crystal, case, functional, remark, "average Ir-N bonding distance, added atoms to substrate atoms [angstrom]", "average Ir-Ti bonding distance, added atoms to substrate atoms [angstrom]"
fcc Ir(100) substrate with a thin melt-and-quench TiN coating, "layer coverage 44 nm⁻², mean over 2 configurations, surface supercell area 118 Å²", DFT-r2SCAN, a learned potential made the layer, 2.08, 2.85